Simulation summary

rutile SnO2 [P42/mnm], Bi on Sn's site, in the growth that favours it most, with chemical potentials relative to the elements of -1.73 eV for Bi and -3.41 eV for Sn by r2SCAN with HSE06 band edges (remark: not checked against measurements) => formation energy at the VBM for charge state +1 -0.77 eV, midgap formation energy 0.66 eV
zinc-blende InP [F-43m], Li on In's site, in the growth that favours it most, with chemical potentials relative to the elements of -1.12 eV for Li and -0.57 eV for In by r2SCAN+rVV10 with HSE06 band edges + a hydrogenic model with r2SCAN's band mass (remark: not checked against measurements) => formation energy at the VBM for charge state 0 2.96 eV, formation energy at the VBM for charge state -1 3.00 eV
rutile titania [P4_2/mnm], Ni interstitial, in the growth that favours it most, with chemical potentials relative to the elements of 0 eV for Ni by r2SCAN with HSE06 band edges (remark: a lower state may be missing; not converged with the cell's size; not checked against measurements) => formation energy at the VBM for charge state +1 -0.87 eV
ZnInGaO4 [R3m], La on Ga's site, in the growth that favours it most, with chemical potentials relative to the elements of -7.9 eV for La and -3.76 eV for Ga by r2SCAN with HSE06 band edges + a polaron self-interaction correction (remark: not converged with the cell's size; not checked against measurements) => formation energy at the VBM for charge state +1 1.87 eV